{"compound": "Ge2SSe", "system": "2D form, in-plane uniaxial ε = +0.5%, ⊥ shortest lattice translation", "method": "DFT-LDA", "energy relative to the unstrained structure [meV per atom]": 0.038, "2D uniaxial stress σ (positive in tension) [N/m]": 0.110}
{"compound": "Hf4AgZnAl6", "space_group": "C2/m, monoclinic", "system": "sheared by +3% between the [010] and [100] axes", "method": "MACE-MPA-0 (machine-learned potential)", "energy relative to the unstrained structure [meV per atom]": 4.057, "shear stress [GPa]": 2.480}